First-principles data

Al$_{4}$PtFe$_{3}$ (Pmmm, #47)
functional: DFT-r2SCAN
sizes of spin moments (with spin-orbit coupling, Fe): 2.17 μB

ReYBa$_{2}$O$_{6}$ (Fm-3m, #225)
functional: DFT-r2SCAN
electrons per atom (filled shells, Ba 5p): 5.9
band centre from the Fermi level (filled shells, Ba 5p): -13.20 eV
electrons per atom (filled shells, Y 4d): 1.3
band centre from the Fermi level (filled shells, Y 4d): -4.79 eV
electrons per atom (filled shells, Re 5d): 4.3
band centre from the Fermi level (filled shells, Re 5d): -5.01 eV

Gd$_{2}$GeO$_{5}$ (P2$_{1}$/c, #14)
functional: DFT-r2SCAN
mean Bader basin volume (Gd): 14.5 Å³
mean Bader basin volume (Ge): 8.1 Å³
mean Bader basin volume (O): 14.5 Å³

Al$_{2}$RaSe$_{4}$ (I422, #97)
functional: r2SCAN+rVV10
nearest neighbours (Al–Se): 2.40 Å
nearest neighbours (Ra–Se): 3.46 Å

RuNiBaO$_{6}$ (C2, #5)
functional: r2SCAN+U
mean Bader basin volume (Ba): 25.1 Å³
mean Bader basin volume (Ni): 7.4 Å³
mean Bader basin volume (Ru): 9.2 Å³
mean Bader basin volume (O): 14.3 Å³

Fe$_{2}$TlBr$_{6}$ (C2, #5)
functional: r2SCAN+U+rVV10
band centre from the valence band top (filled shells, Br 4p): -2.07 eV

CdNa$_{2}$Ge$_{2}$S$_{6}$ (Cc, #9)
functional: DFT-r2SCAN
field gradient Vzz (Cd): -2.30 ×10²¹ V/m²
field gradient's asymmetry (Cd): 0.30

C$_{9}$H$_{20}$N$_{2}$O$_{4}$ (P2$_{1}$, #4)
functional: r2SCAN+rVV10
mean Bader basin volume (C): 7.6 Å³
mean Bader basin volume (H): 5.5 Å³
mean Bader basin volume (O): 17.0 Å³
mean Bader basin volume (N): 12.6 Å³